Calculated properties

| crystal | system | functional | average Born effective charge of Sc [e] | average Born effective charge of Hf [e] | average Born effective charge of Zr [e] | average Born effective charge of O [e] |
|---|---|---|---|---|---|---|
| Sc-substituted m-phase Hf₀.₅Zr₀.₅O₂ (P21/c) with a Sc cation fraction of 6.25% and a compensating O-vacancy fraction of 1.56% | Hf₁₅Zr₁₅Sc₂O₆₃ SQS supercell, one configuration, matched to the polar phase's (111) plane at +1% biaxial strain, own lowest-energy orientation | r2SCAN+rVV10 | 3.90 | 5.17 | 5.26 | -2.61 |